## intermetallic CaZr2Ir2 (I4/mmm)
rev-vdW-DF2 results
formation energy: -0.70 eV per atom

## calcium aluminum germanide CaAl3Ge (Cm), on the lattice of CaGa3Ge
vdW-DF-cx results
density of states within about 0.2 eV of the Fermi level: 0.294 states/eV per atom

## gallium aluminum nitride GaAlN2 (P3m1)
rSCAN results
mean electron effective mass: 0.25 electron masses

## SnCs2Cl4IBr (I4mm)
LDA results
formation energy: -1.78 eV per atom

## Cs3OI (Pm-3m)
r2SCAN results
volume: 40.5 Å³ per atom

## strontium calcium bromide SrCaBr2 (R-3m), -1.5% uniaxial strain along [1-100]
r2SCAN results
volume: 40.1 Å³ per atom

## delafossite copper(I) aluminate (R-3m), +1% uniaxial strain along [0001]
r2SCAN results
energy relative to the unstrained cell: 1.644 meV/atom
uniaxial stress, positive in tension: 5.540 GPa

## cadmium zinc telluride Cd2ZnTe3 (Cmc2_1)
LDA results
computed smallest direct gap: 0.568 eV

## AlInB2Sb2P2 (Pmm2)
GAM results
density of states within about 0.4 eV of the Fermi level: 0.301 states/eV per atom

## ZrGe2N4 (R3m)
r2SCAN results
remark: without LO-TO splitting
highest zone-center phonon frequency: 874 cm⁻¹

## Cd5Se4Te (I4/mmm)
HSE06 results
formation energy: -0.55 eV per atom

## titanium platinum silicide TiPtSi (F-43m)
AM05 results
formation energy: -0.98 eV per atom

## barium lanthanum copper selenide BaLaCuSe3 (Cmcm), on the lattice of BaYCuSe3
PET-MAD-S 1.6 (machine-learned potential) results
remark: without LO-TO splitting
highest zone-center phonon frequency: 221 cm⁻¹

## rubidium cesium arsenide RbCs2As (Fm-3m)
r²SCANh results
computed band gap: 1.17 eV

## B2AsP (P3m1), 4 + 4 superlattice
PBEsol results
volume: 12.6 Å³ per atom

## NbRuMo4 (Cmm2)
PBEsol results
remark: without LO-TO splitting
highest zone-center phonon frequency: 257 cm⁻¹